First-principles data

We ran HISS on the V_P-H complex near the interface of Al<sub>2</sub>O<sub>3</sub> on In-terminated InP(001) (2.0 Å into the InP from interface 1, its upper cation-terminated (001) face against Al<sub>2</sub>O<sub>3</sub>) (remark: one site in one model; one charge is only metastable; includes a wider rearrangement of the stack; its depth differs with its charge; the same calculation in HSE06 missed its lab check) and found that its transition level above valence band of InP (0/-1) is 1.71 eV and its transition level above valence band of InP (-1/-2) is 1.93 eV.